{"formula": "monoclinic Zr8C2O", "sg": "#12", "xc": "r2SCAN", "density ρ [g/cm3]": 6.40, "formation energy with respect to competing phases [meV/atom]": 62, "cohesive energy per atom [eV/atom]": 6.68, "N(EF) [per eV per atom]": 0.48}
{"formula": "tetragonal TcZr2PaBa24O32", "sg": "#123", "xc": "r2SCAN", "shear modulus of elasticity [GPa]": 37, "E [GPa]": 96}
{"formula": "triclinic CsLiMg4B10F40", "sg": "#2", "xc": "r2SCAN", "formation energy from the elements [eV/atom]": -3.3}
{"formula": "ScAlTe", "sg": "P4/nmm", "xc": "r²SCAN+rVV10", "remark": "the magnetic order is undecided", "total magnetic moment per atom [μB per atom]": 0.0}
{"formula": "WIr6", "sg": "P63/m", "case": "(10-10) surface", "xc": "r2SCAN", "γ_surf [J m⁻²]": 3.1}
{"formula": "rhombohedral MnHgTe3O12", "sg": "#148", "xc": "r²SCAN+U", "shear modulus of elasticity [GPa]": 93, "E [GPa]": 223}
{"formula": "monoclinic Co2SeS3", "sg": "#6", "xc": "r2SCAN", "shear modulus of elasticity [GPa]": 56, "E [GPa]": 145}
{"formula": "trigonal Ca3SbTe", "sg": "#156", "xc": "r²SCAN+rVV10", "remark": "the magnetic order is undecided", "maximum local moment m_max [μ_B]": 0.09, "saturation magnetisation μ_0M_s [T]": 0.05, "abs(P(EF)) [%]": 47}